With r²SCAN, we obtain for migration of the Mn interstitial in orthorhombic ZrSi$_2$ (zirconium disilicide) (Cmcm, orthorhombic) (cell edges c, a, b in order of increasing length) a Bader charge of Mn in the lowest-energy configuration of -0.67 e, a magnetic moment of the manganese atom in the minimum-energy configuration of 0 μB, a relaxation volume Ω$_{rel}$ of the lowest-energy state of 10.5 Å³ and a shortest Mn–Si interatomic distance in the most stable configuration of 2.21 Å. With r²SCAN, we obtain for a single Mn atom inserted into an organosilicate glass network (SiCOH) with a 2:3 ratio of methyl groups to Si atoms (total charge +1, sample mean over the set of cells) (remark: the glass is a bond-switching model) a Bader charge of manganese (Mn) at the beginning of the diffusion hop of 1.04 e, a N↑ − N↓ in the initial state of migration of 5.5 μB, a distance from Mn to its nearest atom at the start of migration of 2.09 Å and a distortion energy of the amorphous matrix in the initial state of migration of 1.84 eV.